crystal & symmetry & functional & remark & energy of mixing ΔE_mix (reference states: Nb3MoCo2Cu2 and Nb3MoNi2Cu2, both in space group P4mm) [meV per atom] \\
\hline
orthorhombic Nb6Mo2CoNi3Cu4 & #42 & r2SCAN & doubtful: the cell and its end members may not have kept one structure & -10.84 \\
Nb3MoCoNiCu2 & Pmm2 & HSE06 & doubtful: it includes the strain energy of another functional's geometry & -111.6 \\